Simulation summary

| Crystal | Case | Theory | Remark | Segregation-induced change in GB specific resistance [fΩ m²] | Specific resistance [fΩ m²] | Mean electron reflection probability [%] | Area-normalized Landauer conductance [×10¹⁵ S/m²] |
|---|---|---|---|---|---|---|---|
| Ta at the Σ13 (431)[-111] symmetric tilt grain boundary in bcc Mo | substituting for Mo, 0.99 solute atoms per nm² | PBEsol + Landauer transport | the same calculation in r2SCAN missed its lab check on pure metals' clean boundaries; may not be converged | 0.003 | 0.774 | 48.7 | 0.6295 |